First-principles data

Formula; Space group; Case; Method; Calculated band gap [eV]
CGeSi3; No. 160; -; r2SCAN+rVV10; 0.0
Mo5W3; No. 115; lattice fixed to that of Ta3Mo5; HSE; 0.0